Computed values

Q: What does HSE give for W₃Mo (Immm) (+2% (010) biaxial strain, out-of-plane dimension fixed)?
A: The lowest zone-center optical phonon frequency (negative if imaginary) is 113.8 cm^-1.

Q: What does M06-SX give for ZnNaSeH (R3̄m) ((112̄0) plane strained biaxially by -1.5%)?
A: The theoretical direct gap E_g,dir is 3.668 eV.

Q: What does GGA-PBEsol give for Ba4SSe3 (P4/mmm)?
A: The bulk elastic modulus is 42 GPa.

Q: What does rev-vdW-DF2 give for PbSr₄Se₅ (I4/m)?
A: The theoretical bandgap energy is 2.20 eV.